Formula & System & Theory & Remark & Result \\
\hline
Sb(NMe2)3 adsorbed on hydroxylated α-Al2O3(0001), with 15.3 bridging OH per nm² & adsorbed as the whole molecule, 0.73 per square nanometre & r²SCAN+rVV10 & - & distortion energy of the surface on adsorption 0.05 eV; molecular deformation energy on adsorption 0.21 eV; adsorbate-surface interaction energy E$_{int}$ at the adsorbed geometry -1.11 eV; E$_{ads}$,nl (nonlocal dispersion part of the adsorption energy) -0.56 eV \\
HF on Ru(0001) with one hcp-hollow O per four surface Ru atoms in a (2×2) arrangement & adsorbed as the whole molecule, 0.99 per square nanometre & r²SCAN+rVV10 & - & distortion energy of the surface on adsorption 0.07 eV; molecular deformation energy on adsorption 0.03 eV; adsorbate-surface interaction energy E$_{int}$ at the adsorbed geometry -0.65 eV; E$_{ads}$,nl (nonlocal dispersion part of the adsorption energy) -0.12 eV; change in zero-point energy upon adsorption 0.07 eV; highest normal-mode wavenumber of the adsorbate in the harmonic approximation 3455 cm-1 \\
adsorbed SiHCl$_3$ on Si(111):CH$_3$ with every surface Si site bearing one CH$_3$ & adsorbed as the whole molecule, 0.87 per square nanometre & r²SCAN+rVV10 & - & distortion energy of the surface on adsorption 0.00 eV; molecular deformation energy on adsorption 0.00 eV; adsorbate-surface interaction energy E$_{int}$ at the adsorbed geometry -0.31 eV; E$_{ads}$,nl (nonlocal dispersion part of the adsorption energy) -0.22 eV; change in zero-point energy upon adsorption 0.01 eV; highest normal-mode wavenumber of the adsorbate in the harmonic approximation 2300 cm-1 \\
Hf(NMe2)4 adsorbed on fluorinated rutile TiO2(110), with 5.2 terminal F and 5.2 bridging F per nm² & adsorbed as the whole molecule, 0.87 per square nanometre & r²SCAN+rVV10 & the gap nearly closes, so it's sensitive to the cell and method; the surface is metastable, as it has a lower form; at best metastable, as a reacted form is lower in r2SCAN+rVV10 & distortion energy of the surface on adsorption 2.96 eV; molecular deformation energy on adsorption 2.97 eV; adsorbate-surface interaction energy E$_{int}$ at the adsorbed geometry -8.74 eV; E$_{ads}$,nl (nonlocal dispersion part of the adsorption energy) -0.87 eV \\
N2H4 adsorbed on bare α-quartz SiO2(0001), closed by siloxane bridges & coverage 0.70 per nm², intact & r²SCAN+rVV10 & - & distortion energy of the surface on adsorption 0.94 eV; molecular deformation energy on adsorption 0.13 eV; adsorbate-surface interaction energy E$_{int}$ at the adsorbed geometry -1.47 eV; E$_{ads}$,nl (nonlocal dispersion part of the adsorption energy) -0.19 eV; change in zero-point energy upon adsorption 0.11 eV; highest normal-mode wavenumber of the adsorbate in the harmonic approximation 3527 cm-1 \\
RuCp2 adsorbed on amorphous Si3N4 with 4.3 NH2 and 4.3 NH per nm² & adsorbed as the whole molecule, 0.86 per square nanometre & r²SCAN+rVV10 & one small patch, and a learned potential made the glass; the surface is metastable, as it has a lower form & distortion energy of the surface on adsorption 0.02 eV; molecular deformation energy on adsorption 0.01 eV; adsorbate-surface interaction energy E$_{int}$ at the adsorbed geometry -0.81 eV; E$_{ads}$,nl (nonlocal dispersion part of the adsorption energy) -0.47 eV \\
SiMe3Cl adsorbed on a free monolayer of WS2 & adsorbed as the whole molecule, 0.72 per square nanometre & r²SCAN+rVV10 & - & distortion energy of the surface on adsorption 0.00 eV; molecular deformation energy on adsorption 0.00 eV; adsorbate-surface interaction energy E$_{int}$ at the adsorbed geometry -0.36 eV; E$_{ads}$,nl (nonlocal dispersion part of the adsorption energy) -0.29 eV \\
SiH3(NEt2) adsorbed on bare C54-TiSi2(001) & adsorbed as the whole molecule, 0.64 per square nanometre & r²SCAN+rVV10 & the thin slab distorts; the surface is metastable, as it has a lower form; a bond of the surface opens & distortion energy of the surface on adsorption 0.29 eV; molecular deformation energy on adsorption 3.14 eV; adsorbate-surface interaction energy E$_{int}$ at the adsorbed geometry -5.06 eV; E$_{ads}$,nl (nonlocal dispersion part of the adsorption energy) -0.51 eV \\
MoF6 adsorbed on fluorinated wurtzite ZnO(10-10), with 11.9 F per nm² & coverage 0.75 per nm², intact & r²SCAN+rVV10 & partly dissociated, with a bond stretched by over 18%; the surface is metastable, as it has a lower form; at best metastable, as a reacted form is lower in r2SCAN+rVV10; a bond of the surface opens & distortion energy of the surface on adsorption 7.90 eV; molecular deformation energy on adsorption 5.55 eV; adsorbate-surface interaction energy E$_{int}$ at the adsorbed geometry -14.67 eV; E$_{ads}$,nl (nonlocal dispersion part of the adsorption energy) -0.53 eV \\
EtOH adsorbed on Mo(110), with half a layer of O in threefold hollows (2×1) & adsorbed as the whole molecule, 0.89 per square nanometre & r²SCAN+rVV10 & - & distortion energy of the surface on adsorption 0.10 eV; molecular deformation energy on adsorption 0.06 eV; adsorbate-surface interaction energy E$_{int}$ at the adsorbed geometry -1.28 eV; E$_{ads}$,nl (nonlocal dispersion part of the adsorption energy) -0.33 eV \\
Hf(OtBu)4 adsorbed on bare Cu2O(111) & adsorbed as the whole molecule, 0.81 per square nanometre & r²SCAN+rVV10 & - & distortion energy of the surface on adsorption 1.23 eV; molecular deformation energy on adsorption 2.68 eV; adsorbate-surface interaction energy E$_{int}$ at the adsorbed geometry -7.30 eV; E$_{ads}$,nl (nonlocal dispersion part of the adsorption energy) -1.60 eV \\
clean GaN(10-10) with adsorbed SF$_6$ & adsorbed as the whole molecule, 1.01 per square nanometre & r²SCAN+rVV10 & at best metastable, as a reacted form is lower in r2SCAN+rVV10 & distortion energy of the surface on adsorption 0.00 eV; molecular deformation energy on adsorption 0.02 eV; adsorbate-surface interaction energy E$_{int}$ at the adsorbed geometry -0.37 eV; E$_{ads}$,nl (nonlocal dispersion part of the adsorption energy) -0.25 eV \\